DFT results

Within r²SCAN on HSE06 geometries, Cr on the Ga site (Cr<sub>Ga</sub>) in gallium nitride (GaN) (charge 0, spin 3/2, about C1 symmetry, nucleus: Ga with 4 N at 1.94 to 1.96 Å, 3.16 Å from the atom with the most spin) (remark: the isotropic part lacks core polarization; in a test radical the isotropic part was over 25% off the all-electron value) is found to have a ⁶⁹Ga isotropic hyperfine coupling of 22.7 MHz and a b(⁶⁹Ga) (axial hf term, A∥ = a + 2b) of 1.09 MHz.